Computed values

BaIn2O4 [No. 14]
functional: r²SCAN
net magnetic moment: 0.00 μB per atom

SrNb2O4 [No. 57]
functional: HSEsol
computed band gap: 1.83 eV

Sr2Si5N8 [Pmn21]
functional: TASK
computed band gap: 4.81 eV
experiment: optical gap 4.4 eV (approximate, reflection spectrum)

Pd6Te (01-12) surface [No. 166]
functional: r²SCAN
work function: 4.65 eV

MgGa2SiAs4 (102) surface [No. 121]
functional: RPBE
adsorption energy of N by RPBE: 0.78 eV

SrSnSb2 [No. 166]
functional: r2SCAN+rVV10
shear modulus: 13 GPa
Young's modulus: 35 GPa

SrTi2O5 [C2]
functional: HSE06
computed least direct gap: 4.18 eV

tetradymite-type Bi2TeSe2
functional: r2SCAN+rVV10
shear modulus: 20 GPa
Young's modulus: 49 GPa

BiSbS3 [No. 62]
functional: r2SCAN+rVV10
density: 5.72 g/cm³
energy above competing phases: 2 meV/atom
cohesive energy: 3.30 eV/atom

KTlS (001) surface [No. 11]
functional: r2SCAN+rVV10
surface energy: 0.34 J/m²

BaSrZrNbO6 (311) surface [No. 216]
functional: r2SCAN+rVV10
surface energy: 1.63 J/m²

sulvanite-type Cu3TaSe4 [P-43m]
functional: r2SCANh
volume: 22.9 Å³ per atom

RbVN2 [No. 122]
functional: r2SCAN+rVV10
density: 4.07 g/cm³
energy above competing phases: -176 meV/atom
cohesive energy: 4.83 eV/atom

ordered Na0.5Li0.5MnFe2P3O12 [No. 1]
functional: r2SCAN+U
largest atomic moment: 4.19 μB
magnetisation: 0.00 T
lead of parallel spins over the best other order: -21 meV per magnetic atom

zircon-type ScAsO4 [I41/amd]
functional: r²SCAN
volume: 11.5 Å³ per atom

Sn3WO6 (11-20) surface [No. 148], slab: large
functional: the study of adsorption in HSE06 (starting from r2SCAN's structures)
adsorption energy of OH by HSE06: 0.41 eV

BaNiGe [No. 62], O interstitial
functional: r²SCAN
binding energy of one added O atom: 3.50 eV
volume that one added O atom takes up: 6.5 Å³
change of the cell's net moment with one O atom added: 0.00 μB

SrAl2As2O7 [R32]
functional: r²SCAN
volume: 15.4 Å³ per atom

Pt2Ge3 [No. 62], P interstitial
functional: r²SCAN
remark: with the framework broken
binding energy of one added P atom: -1.63 eV

CdMnI4 [C2/m]
functional: r2SCAN+U+rVV10
formation energy: -0.78 eV per atom

RuAsSe [No. 14]
functional: r²SCAN
density: 7.99 g/cm³
energy above competing phases: 59 meV/atom
cohesive energy: 4.38 eV/atom
experiment: density 8.11 g/cm³ (arsenopyrite type, 298 K, X-ray density)

ZrTi2N2 (01-15) surface [No. 166]
functional: r²SCAN
work function: 3.24 eV

Mn6Ni16Si7 G-phase (111) surface, slab: large
functional: r²SCAN
adsorption energy of O by r2SCAN: -1.47 eV

ordered ScSe0.25S0.75 [No. 65]
functional: r2SCAN+rVV10
shear modulus: 57 GPa
Young's modulus: 145 GPa